Calculated properties

| crystal | space group | system | functional | remark | result | experimental value |
|---|---|---|---|---|---|---|
| orthorhombic Sr$_2$Ni$_5$Zn$_5$ | Cmmm, #65 | (130) surface, non-spin-polarized | r²SCAN | - | surface energy per unit area 1.18 J/m² | - |
| trigonal Sb$_3$Te$_2$ | P$\bar{3}$m1, #164 | - | r²SCAN+rVV10 | - | net magnetic moment μ 0.00 μ_B/atom | - |
| orthorhombic Y$_4$ZnGa$_3$ | Pmm2, #25 | - | r²SCAN | - | mass density 5.48 g cm⁻³; energy relative to the most stable decomposition products 21 meV atom⁻¹; DOS at E$_F$ 0.66 per eV per atom | - |
| hexagonal HfTiAl | P6$_3$/mmc, #194 | - | r²SCAN | - | volume per atom 18.1 Å3/atom | - |
| Sc3SnSb2 | Cmcm | - | r²SCAN | - | computed E$_g$ 0.00 eV | - |
| orthorhombic Pt$_2$PdSi | Cmcm, #63 | - | r²SCAN with the coupling to phonons | - | electronic specific heat coefficient γ calculated with r2SCAN 5.56 mJ/(mol K²) | - |
| rutile tin dioxide | - | temperature: 300 | HSE | - | lattice thermal conductivity (LTC) along the highest-LTC direction, HSE06-BTE, 300 K 61.23 W m⁻¹ K⁻¹; average lattice thermal conductivity without isotope scattering at 300 K from the Boltzmann transport equation using HSE06 49.49 W m⁻¹ K⁻¹; four-phonon scattering fraction for heat-carrying phonons at 300 K (BTE, HSE06) 3.4 %; Λ$_{50}$ at 300 K (phonon BTE, HSE06) 83.5 nm; κ$_{ph}$(300 K) along a from HSE06 Boltzmann transport calculations 39.69 W m⁻¹ K⁻¹; b-axis lattice thermal conductivity at 300 K (HSE06, phonon BTE) 39.69 W m⁻¹ K⁻¹ | thermal conductivity 55 W/(m K) (rutile, in the basal plane) |
| orthorhombic silicon monoselenide (SiSe) | Pnma, #62 | - | r²SCAN+rVV10 | - | formation energy per atom -0.33 eV per atom | - |
| GaV3O8 | Cm | - | r²SCAN+U | - | formation energy per atom -2.33 eV per atom | - |
| trigonal Ge$_2$Te$_3$ | P$\bar{3}$1m, #162 | temperature: 300 | Boltzmann equation in PET-MAD, on a structure that the potential relaxed and DFT didn't | without scattering by electrons | MLIP-BTE ⟨κ$_{lat}$⟩ at 300 K 2.17 W m⁻¹ K⁻¹; maximum directional lattice thermal conductivity κ$_{lat}$ at T = 300 K (BTE with MLIP force constants) 2.86 W m⁻¹ K⁻¹; κ$_L$ along the lowest-κ direction at 300 K (MLIP, BTE) 0.80 W m⁻¹ K⁻¹; max-to-min anisotropy ratio of the phonon thermal conductivity at 300 K from BTE calculations with a machine-learned force field 3.59; mean phonon thermal conductivity κ$_{ph}$ at 300 K for isotopically pure material (Boltzmann transport, machine-learned force field) 2.19 W m⁻¹ K⁻¹; MLIP lattice thermal conductivity in the a direction at 300 K from the phonon BTE 2.86 W m⁻¹ K⁻¹ | - |
| 1T-rhodium ditelluride | P$\bar{3}$m1, #164 | - | the Boltzmann equation for a metal (r²SCAN, scaled by Ziman's formula, with PBEsol's spin-orbit correction) | - | ρ$_{ph}$(77 K) from Ziman's formula (r2SCAN, with any SOC correction) 7.35 micro-ohm cm | - |
| Na2ZnSnS4 | I-4 | (301) surface | r²SCAN | - | surface energy per unit area 0.44 J/m² | - |
| monoclinic Sc$_2$Nb | C2/m, #12 | - | r²SCAN | - | volume per atom 21.9 Å3/atom | - |
| rhombohedral ZrGeO$_3$ | R$\bar{3}$, #148 | temperature: 300, mass of: Zr, mass: 46.0 | Boltzmann equation in r²SCAN+rVV10, with Zr's mass set to 46 | - | average lattice thermal conductivity at 300 K (BTE, r2SCAN) with the atomic mass of one element changed 7.17 W m⁻¹ K⁻¹; direction-averaged κ$_L$ at 300 K without isotope scattering (r2SCAN phonon BTE, modified atomic mass for one element) 7.24 W m⁻¹ K⁻¹; mean relative phonon linewidth at 300 K (BTE, r2SCAN, one element's mass changed) 3.30 %; share of κ$_{lat}$ due to interband phonon tunnelling at 300 K (r2SCAN, Boltzmann equation, mass substitution on one element) 5.32 %; four-phonon scattering fraction for heat-carrying modes at 300 K from the Boltzmann transport equation with r2SCAN and an altered atomic mass for one element 7.1 %; mean free path Λ$_{50}$ at which the normalized cumulative κ$_{lat}$ reaches 0.5 (r²SCAN BTE, one element's mass modified, T = 300 K) 55.9 nm | - |
| hexagonal LiYSn | P$\bar{6}$2m, #189 | - | r²SCAN | - | volume per atom 23.8 Å3/atom | - |
| rhombohedral Sr$_2$AsCl | R$\bar{3}$m, #166 | temperature: 300, mass of: Sr, mass: 40.1 | Boltzmann equation in r²SCAN+rVV10, with Sr's mass set to 40.1 | - | share of κ$_{lat}$ due to interband phonon tunnelling at 300 K (r2SCAN, Boltzmann equation, mass substitution on one element) 5.83 %; four-phonon scattering fraction for heat-carrying modes at 300 K from the Boltzmann transport equation with r2SCAN and an altered atomic mass for one element 19.8 %; mean free path Λ$_{50}$ at which the normalized cumulative κ$_{lat}$ reaches 0.5 (r²SCAN BTE, one element's mass modified, T = 300 K) 9.0 nm; κ$_{ph}$,a (300 K, r2SCAN BTE, modified mass for one atomic species) 2.18 W m⁻¹ K⁻¹; phonon thermal conductivity along the b axis at T = 300 K from r²SCAN Boltzmann transport calculations with the mass of one atomic species modified 2.18 W m⁻¹ K⁻¹; κ$_L$ along c at 300 K (r2SCAN BTE, mass of one atomic species changed) 1.43 W m⁻¹ K⁻¹ | - |